DFT results

Calculations on substitutional K on the Bi site in rhombohedral bismuth telluride with HSE06 yield a distance from the K atom to its nearest neighbour, Te (charge 0) of 3.32 Å, a displacement of the K atom from the lattice site (charge 0) of 0.29 Å, a distance from the K atom to its nearest neighbour, Te (charge -2) of 3.33 Å and a displacement of the K atom from the lattice site (charge -2) of 0.02 Å.